Hf3ZrC2 (Pm) (-2% uniaxial strain along [010]) was studied in DFT-r2SCAN, where its a-axis length equals 5.673 Å, its unit-cell edge length b equals 3.225 Å, its cell parameter along the c axis equals 5.746 Å, its calculated density equals 11.01 g/cc, its average distance from each atom to its closest neighbor equals 2.250 Å and its d_min(Zr–first shell) equals 2.293 Å.